* AlLiC$_2$O$_6$ (R$\bar{3}$): PBEsol volume 8.7 Å³/atom
* WRuNi2 (Cmmm): GAM density of states within about 0.4 eV of the Fermi level 0.782 states/eV per atom
* V3Zn6Al2Ga (C2/m), at 6 GPa: PET-OMAD-S (machine-learned potential) volume 13.0 Å³/atom
* AgNaS (P$\bar{6}$m2): MS0 formation energy -0.58 eV/atom
* Rb2AuI (P4/mmm): PET-OMat-S (machine-learned potential) formation energy -0.92 eV/atom
* BeLiNaS$_2$ (Ima2): HSE06 (remark: doubtful: it includes the strain energy of another functional's geometry) energy of mixing from Na2BeS2 and Li2BeS2 in the Ibam structure 25.35 meV/atom
* In$_2$MgSr (Fm$\bar{3}$m): LDA volume 25.5 Å³/atom
* ZrSc$_3$As$_2$ (P$\bar{4}$m2): MS0 calculated band gap 0.00 eV